First-principles data

the study of adsorption in HSE06 (starting from r2SCAN's structures) predicts that the (010) surface of Tb-Ni-Cd compound Tb2Ni2Cd in Cmmm, no. 65 has a ΔE_ads(OH) at the HSE06 level of -1.76 eV, a HSE06 ΔE_ads(Cl) of -2.56 eV and a HSE06-calculated ΔE_Cl* − ΔE_OH* of -0.804 eV.
the study of adsorption in HSE06 (starting from r2SCAN's structures) gives the (11-3) surface of Y-Au-Al compound YAu2Al3 in C2/m, no. 12 a ΔE_ads(OH) at the HSE06 level of -1.49 eV, a HSE06 ΔE_ads(Cl) of -1.78 eV and a HSE06-calculated ΔE_Cl* − ΔE_OH* of -0.287 eV.
the study of adsorption in HSE06 (starting from r2SCAN's structures) gives the (0001) surface of pyrophanite (TiMnO3) a ΔE_ads(OH) at the HSE06 level of 0.70 eV.
the study of adsorption in HSE06 (starting from r2SCAN's structures) predicts that the (110) surface of SrNdCrO4 in I4mm has a ΔE_ads(OH) at the HSE06 level of -0.56 eV.
the study of adsorption in HSE06 (starting from r2SCAN's structures) gives the (100) surface of Mn2Ge3O8 in C2/m, no. 12 a ΔE_ads(OH) at the HSE06 level of 0.46 eV.
the study of adsorption in HSE06 (starting from r2SCAN's structures) predicts that the (100) surface of zircon-type LuVO4 in I41/amd has a ΔE_ads(OH) at the HSE06 level of 2.38 eV.
the study of adsorption in HSE06 (starting from r2SCAN's structures) predicts that the (010) surface of wolframite NbInO4 has a ΔE_ads(OH) at the HSE06 level of 2.22 eV.
the study of adsorption in HSE06 (starting from r2SCAN's structures) gives the (10-14) surface of FeSnB2O6 in R-3, no. 148 (slab: large) a ΔE_ads(OH) at the HSE06 level of 0.47 eV.
the study of adsorption in HSE06 (starting from r2SCAN's structures) predicts that the (001) surface of La2W2O9 in P-1 (slab: large) has a ΔE_ads(OH) at the HSE06 level of 1.91 eV.
the study of adsorption in HSE06 (starting from r2SCAN's structures) predicts that the (11-1) surface of La2O4 in C2/m, no. 12 has a ΔE_ads(OH) at the HSE06 level of 1.45 eV.
the study of adsorption in HSE06 (starting from r2SCAN's structures) gives the (311) surface of cubic NiO (slab: large) a ΔE_ads(OH) at the HSE06 level of -0.152 eV.
the study of adsorption in HSE06 (starting from r2SCAN's structures) gives the (0001) surface of PbTiS2 in R-3m a ΔE_ads(OH) at the HSE06 level of 0.33 eV and a HSE06-calculated ΔE_Cl* − ΔE_OH* of -1.242 eV.